Simulation summary

TaVTi4Ga2 [I4/mmm], under biaxial strain of +2% in the (001) plane | HSE (remark: doubtful) | energy relative to the unstrained cell -0.177 meV/atom | mean in-plane stress, positive in tension -0.360 GPa
Zr2CoSi2 [C2/m], +0.8% strain applied along the [010] axis | PET-MAD-S 1.6 (machine-learned potential) | energy relative to the unstrained cell 0.468 meV/atom | uniaxial stress, positive in tension 1.193 GPa
Al4SiGe3P4 [Cm], under biaxial strain of +2% in the (001) plane | r²SCAN | energy relative to the unstrained cell 9.551 meV/atom | mean in-plane stress, positive in tension 3.514 GPa
Al3As2Sb [P3m1], under biaxial strain of +2% in the (0001) plane | MS2 | energy relative to the unstrained cell 8.927 meV/atom | mean in-plane stress, positive in tension 2.813 GPa
NaCl-type barium oxide, under +4.5% shear between [001] and [110] | GGA-PBEsol | energy relative to the unstrained cell 4.470 meV/atom | shear stress 1.543 GPa
PdAu2Sn4 [R-3m], +2% strain applied along the [0001] axis | PET-MAD-S 1.6 (machine-learned potential) | energy relative to the unstrained cell 2.528 meV/atom | uniaxial stress, positive in tension 1.675 GPa
Al4C2SSe [I-4], under +3.6% shear between [100] and [001] | TM | energy relative to the unstrained cell 5.945 meV/atom | shear stress 3.384 GPa
Sn7Se5Te2 [R-3m], under +4.5% shear between [11-20] and [0001] | r²SCAN | energy relative to the unstrained cell 8.401 meV/atom | shear stress 2.087 GPa
Al3NP2 [P3m1], under biaxial strain of -2% in the (0001) plane | r²SCAN | energy relative to the unstrained cell 9.765 meV/atom | mean in-plane stress, positive in tension -4.696 GPa
Si3Ge2Sn [I-4m2], -3.6% strain applied along the [001] axis | r²SCAN | energy relative to the unstrained cell 9.685 meV/atom | uniaxial stress, positive in tension -3.549 GPa
In3GaTeS3 [Pm], +0.5% biaxial strain in the (001) plane | PET-MAD-S 1.6 (machine-learned potential) | energy relative to the unstrained cell 0.201 meV/atom | mean in-plane stress, positive in tension 0.240 GPa
magnesium selenide [R3m], uniaxial ε_[1-100] = +3%, ε⊥ = 0 | PBEsol+D3(BJ) | energy relative to the unstrained cell 5.134 meV/atom | uniaxial stress, positive in tension 2.082 GPa
SnGe3SeTe3 [Pm], -1.5% biaxial strain in the (001) plane | LDA | energy relative to the unstrained cell 2.483 meV/atom | mean in-plane stress, positive in tension -0.999 GPa
GaAl2As3 [P3m1], under biaxial strain of +2.4% in the (11-20) plane | PBEsol+D3 | energy relative to the unstrained cell 12.25 meV/atom | mean in-plane stress, positive in tension 3.506 GPa
cinnabar cadmium telluride, under biaxial strain of +1.2% in the (10-10) plane | r²SCAN | energy relative to the unstrained cell 1.772 meV/atom | mean in-plane stress, positive in tension 0.853 GPa
Sr2Sb2O2S3 [C2/m], under biaxial strain of -1.2% in the (001) plane | GGA-PBEsol | energy relative to the unstrained cell 2.219 meV/atom | mean in-plane stress, positive in tension -1.420 GPa
Sn5SSe3Te [R3m], +0.75% strain applied along the [0001] axis | LDA | energy relative to the unstrained cell 0.166 meV/atom | uniaxial stress, positive in tension 0.247 GPa
silver tetrachloroaurate [C2/c], under biaxial strain of +2% in the (001) plane | LDA | energy relative to the unstrained cell 1.124 meV/atom | mean in-plane stress, positive in tension 0.390 GPa
B19 MoIr, -3% strain applied along the [001] axis | GGA-PBEsol (remark: doubtful) | energy relative to the unstrained cell 22.93 meV/atom
magnesium orthosilicate [P-3m1], +1.5% biaxial strain parallel to (0001), zero out-of-plane strain | PET-OMat-S (machine-learned potential) | energy relative to the unstrained cell 3.456 meV/atom | mean in-plane stress, positive in tension 3.299 GPa
Cs2Rb2BeAsP [R3m], under biaxial strain of +0.75% in the (0001) plane | r²SCAN+D3(BJ)-ATM | energy relative to the unstrained cell 0.471 meV/atom | mean in-plane stress, positive in tension 0.252 GPa
gamma-H4NBr, +1.5% strain applied along the [100] axis | LDA | energy relative to the unstrained cell 0.117 meV/atom | uniaxial stress, positive in tension 0.437 GPa
hexagonal cadmium sulfide, uniaxial ε_[0001] = +3%, ε⊥ = 0 | GGA-PBEsol | energy relative to the unstrained cell 6.157 meV/atom | uniaxial stress, positive in tension 2.795 GPa
RbGaH4 [F-43m], under biaxial strain of -0.5% in the (111) plane | LDA | energy relative to the unstrained cell 0.061 meV/atom | mean in-plane stress, positive in tension -0.133 GPa
Cu2CdSiSTe2Se [Cm], +1.2% shear strain between [100] and [010] | r²SCAN+SOC | energy relative to the unstrained cell 0.173 meV/atom | shear stress 0.190 GPa
CdI2-type SiS2 [P-3m1], +1% uniaxial strain along [11-20] | r²SCAN+rVV10 | energy relative to the unstrained cell 1.082 meV/atom | uniaxial stress, positive in tension 1.990 GPa
cubic perovskite strontium titanate, under +1.12% shear between [110] and [001] | GGA-PBEsol | energy relative to the unstrained cell 0.558 meV/atom | shear stress 1.280 GPa
ZnSnSb2 [I-42d], -0.75% biaxial strain in the (110) plane | GAM | energy relative to the unstrained cell 1.035 meV/atom | mean in-plane stress, positive in tension -0.569 GPa
indium phosphide, under +3.6% shear between [110] and [001] | GFN1-xTB (tight binding) | energy relative to the unstrained cell 3.605 meV/atom | shear stress 1.210 GPa
TiGeO4 [I-4m2], +1% biaxial strain in the (001) plane | r²SCAN | energy relative to the unstrained cell 1.905 meV/atom | mean in-plane stress, positive in tension 3.058 GPa
Au5Sn [R32], +1.5% uniaxial strain along [0001] | r²SCAN+D3(BJ)-ATM+SOC (remark: doubtful: the k-mesh, or the interpolation on it, may be too coarse) | energy relative to the unstrained cell 1.454 meV/atom | uniaxial stress, positive in tension 1.742 GPa
RuAsP [Pmn21], under biaxial strain of +2% in the (001) plane | PET-OMat-S+D3(BJ) (machine-learned potential) | energy relative to the unstrained cell 14.12 meV/atom | mean in-plane stress, positive in tension 7.056 GPa